Computed values

Al substituting for Ir at the metastable form of the coincidence interface of IrAl(110) with O-terminated α-quartz SiO2(0001), one antisite atom per 1.27 nm², matched at 10:6 surface cells, rotated by 0°, SiO2 strained by 1.4% and -0.6%
functional: r²SCAN
remark: not checked against measurements; an idealized interface, with no sites tried inside the SiO2; the partner has distorted; the clean interface may be only metastable; the host has moments that may be an artifact; the conductor would break within itself first; the fracture surfaces are metastable; the bare oxygen-rich face may have a lower form
free-surface segregation energy of an antisite atom from a substitutional site in bulk IrAl to the IrAl fracture surface (negative if bound): -4.66 eV